Simulation summary

Si3GeSn2 [Cm]
functional: DFT-PBE
D(E) averaged from about 0.2 eV below to about 0.2 eV above EF: 0.102 states/eV per atom